Computed values

| formula | symmetry | case | functional | remark | result |
|---|---|---|---|---|---|
| CaAlGeN₃ | #9 | - | HSE06 | - | computed least direct gap 4.12 eV |
| HgCd3TeSe3 | R3m | - | r2SCAN | - | electronic permittivity by r2SCAN 8.21 |
| LaHf₆N₉ | #162 | - | PBEsol | - | formation energy -1.70 eV/atom |
| W₂Mo₂C₃ (010) | #31 | - | r2SCAN | - | surface energy 3.10 J/m2 |
| Cs3Rb2Ti8O18 | Pm | - | r2SCAN | with most of the surface rearranged | mean surface energy of the equilibrium shape 0.23 J/m²; share of the equilibrium shape on its main form of face 70 %; flatness of the equilibrium shape 4.4; elongation of the equilibrium shape 1; sphericity of the equilibrium shape 0.62; formation energy of a 5 nm particle -2.941 eV per atom |
| Ru₂TiSb (112) | #139 | - | r2SCAN | - | surface energy 1.31 J/m2 |
| TlGeVO₅ | #144 | - | r2SCAN+rVV10 | - | net magnetic moment 0.00 μB/atom |
| epsilon-molybdic oxide | - | interstitial cobalt atom (Coᵢ) | r2SCAN+rVV10, against HSE06's band edges | - | defect's deepest level, from the nearer band edge 1.47 eV; defect's donor level, below the conduction-band bottom 0.43 eV; defect's acceptor level, above the valence-band top 2.85 eV |
| Mg2ZnO3 | Immm | - | r2SCAN | - | density 4.77 g/cm³; energy above competing phases 30 meV/atom; cohesive energy 4.73 eV/atom |
| Ir₂Be₂Zn (110) | #139 | - | r2SCAN | - | adsorption energy of whole CH4 in r2SCAN -0.10 eV |
| dolomite-type MgSn(BO₃)₂ | - | - | r2SCAN | - | elongation of the equilibrium shape 1; flatness of the equilibrium shape 1.15; share of the equilibrium shape on its main form of face 48 %; mean surface energy of the equilibrium shape 1.09 J/m²; formation energy of a 5 nm particle -2.429 eV per atom; sphericity of the equilibrium shape 0.90 |
| As₂S₅ (arsenic(V) sulfide) | #43 | - | r2SCAN+rVV10, without spin-orbit coupling, at 300 K | - | density-of-states mass of the electrons 1.87 mₑ; density-of-states mass of the holes 3.27 mₑ |